Simulation summary

| compound | case | theory | remark | initial-state Ga 1s core-level binding energy shift relative to the Ga average in the defect-free film [eV] | Ga 1s binding energy shift without final-state effects, relative to the same atom in the absence of the defect [eV] |
|---|---|---|---|---|---|
| amorphous Ga2O3 | Ga atom (bonded to 4 O; 2.88 Å from the defect) at interstitial H (charge -1; as a hydroxyl; nearest metals Ga at 2.4 Å, Ga at 2.4 Å, Ga at 2.9 Å, Ga at 3.3 Å and Ga at 3.4 Å) | DFT-r2SCAN | not checked against measurements; a learned potential made the glass; metals trap two of the electrons; includes a lasting rearrangement of the glass; without the cell's charged background, about 0.2 eV higher per unit of positive charge; with the core hole its sign may differ | 0.19 | 0.06 |
| amorphous Ga-Zn-O with Ga:Zn = 1:5 | Ga atom (bonded to 4 O; to 5 O without the defect; 3.40 Å from the defect) at interstitial H (charge +1; as a hydroxyl; nearest metals Zn at 2.6 Å, Zn at 2.6 Å, Zn at 2.7 Å, Zn at 3.1 Å and Ga at 3.4 Å) | DFT-r2SCAN | not checked against measurements; a learned potential made the glass; includes a lasting rearrangement of the glass; without the cell's charged background, about 0.2 eV higher per unit of positive charge; with the core hole its sign may differ | 0.32 | 0.17 |
| amorphous Ga-Zn oxide (Ga:Zn = 2:1) | Ga atom (bonded to 5 O; to 4 O without the defect; 3.75 Å from the defect) at an O vacancy (charge +2; the missing O was bonded to 2 Ga and 1 Zn; nearest metals Ga at 1.9 Å, Ga at 2.2 Å, Zn at 2.5 Å, Ga at 3.4 Å and Ga at 3.5 Å) | DFT-r2SCAN | not checked against measurements; a learned potential made the glass; without the cell's charged background, about 0.2 eV higher per unit of positive charge; with the core hole its sign may differ | -0.36 | -0.06 |
| amorphous oxide with a metal composition of In:Ga:Zn = 3:2:1 | Ga atom (bonded to 4 O; 3.13 Å from the defect) at an O vacancy holding one H (charge -1; as H on metal; the missing O was bonded to 1 In, 1 Ga and 1 Zn; nearest metals In at 1.7 Å, Ga at 1.8 Å, Ga at 2.7 Å, Ga at 3.1 Å and In at 3.7 Å) | DFT-r2SCAN | not checked against measurements; a learned potential made the glass; metals trap two of the electrons, and in HSE06 such forms are almost never as stable as charge +1; includes a lasting rearrangement of the glass; without the cell's charged background, about 0.2 eV higher per unit of positive charge; with the core hole its sign may differ | -0.43 | -0.30 |
| amorphous In-Ga-Zn oxide (In:Ga:Zn = 1:4:1) | Ga atom (bonded to 5 O; 3.74 Å from the defect) at interstitial H (charge -1; as H on metal; nearest metals Zn at 1.8 Å, In at 1.9 Å, Ga at 2.9 Å, Zn at 2.9 Å and In at 3.1 Å) | DFT-r2SCAN | not checked against measurements; a learned potential made the glass; usually not the lowest form at this charge; without the cell's charged background, about 0.2 eV higher per unit of positive charge; with the core hole its sign may differ | 0.03 | -0.04 |
| amorphous Ga-Zn-O with Ga:Zn = 5:1 | Ga atom (bonded to 4 O; 3.91 Å from the defect) at an O vacancy (charge 0; the missing O was bonded to 3 Ga; nearest metals Ga at 1.6 Å, Ga at 1.7 Å, Ga at 2.1 Å, Zn at 2.8 Å and Ga at 3.0 Å) | DFT-r2SCAN | not checked against measurements; a learned potential made the glass; with the core hole its sign may differ | -0.11 | -0.12 |
| amorphous In-Ga-O with In:Ga = 2:1 | Ga atom (bonded to 4 O; 3.99 Å from the defect) at an O vacancy with one H 4.1 Å away (charge -1; as H on metal; the missing O was bonded to 1 In and 2 Ga; the metals nearest to the vacant site are In at 1.6 Å, In at 1.6 Å, In at 2.9 Å, In at 3.2 Å and Ga at 3.5 Å) | DFT-r2SCAN | not checked against measurements; a learned potential made the glass; metals trap two of the electrons, and in HSE06 such forms are almost never as stable as charge +1; without the cell's charged background, about 0.2 eV higher per unit of positive charge; with the core hole its sign may differ | -0.07 | -0.09 |
| amorphous In-Ga oxide (In:Ga = 1:1) | Ga atom (bonded to 4 O; 3.61 Å from the defect) at an O vacancy with one H 3.4 Å away (charge -1; as H on metal; the missing O was bonded to 3 In and 1 Ga; the metals nearest to the vacant site are In at 1.5 Å, In at 2.0 Å, Ga at 2.2 Å, In at 3.3 Å and Ga at 3.6 Å) | DFT-r2SCAN | not checked against measurements; a learned potential made the glass; metals trap two of the electrons, and in HSE06 such forms are almost never as stable as charge +1; without the cell's charged background, about 0.2 eV higher per unit of positive charge; with the core hole its sign may differ | 0.10 | 0.09 |
| amorphous Ga-Zn-O with Ga:Zn = 1:2 | Ga atom (bonded to 4 O; 2.36 Å from the defect) at an O vacancy holding one H (charge +1; as H on metal; the missing O was bonded to 2 Ga and 1 Zn; nearest metals Zn at 1.9 Å, Ga at 2.0 Å, Ga at 2.4 Å, Zn at 3.2 Å and Ga at 3.3 Å) | DFT-r2SCAN | not checked against measurements; a learned potential made the glass; without the cell's charged background, about 0.2 eV higher per unit of positive charge; with the core hole its sign may differ | 0.55 | 0.06 |
| amorphous In-Ga-Zn oxide (In:Ga:Zn = 1:3:2) | Ga atom (bonded to 5 O; 3.58 Å from the defect) at an O vacancy holding one H (charge -1; as H on metal; the missing O was bonded to 2 Ga and 2 Zn; nearest metals Ga at 1.8 Å, Zn at 2.2 Å, Ga at 2.4 Å, Zn at 3.3 Å and Ga at 3.6 Å) | DFT-r2SCAN | not checked against measurements; a learned potential made the glass; metals trap two of the electrons, and in HSE06 such forms are almost never as stable as charge +1; without the cell's charged background, about 0.2 eV higher per unit of positive charge; with the core hole its sign may differ | 0.12 | 0.11 |
| amorphous oxide with a metal composition of In:Ga:Zn = 2:1:3 | Ga atom (bonded to 5 O; 2.99 Å from the defect) at an O vacancy (charge +2; the missing O was bonded to 2 In and 1 Zn; nearest metals In at 2.3 Å, In at 2.5 Å, Zn at 2.8 Å, Ga at 2.9 Å and Ga at 3.0 Å) | DFT-r2SCAN | not checked against measurements; a learned potential made the glass; without the cell's charged background, about 0.2 eV higher per unit of positive charge; with the core hole its sign may differ | 0.09 | -0.27 |
| amorphous Ga-Zn-O with Ga:Zn = 1:1 | Ga atom (bonded to 4 O; 3.10 Å from the defect) at interstitial H (charge -1; as a hydroxyl; nearest metals Zn at 2.2 Å, Zn at 2.5 Å, Ga at 2.7 Å, Ga at 2.8 Å and Ga at 3.0 Å) | DFT-r2SCAN | not checked against measurements; a learned potential made the glass; metals trap two of the electrons; without the cell's charged background, about 0.2 eV higher per unit of positive charge; with the core hole its sign may differ | -0.20 | -0.15 |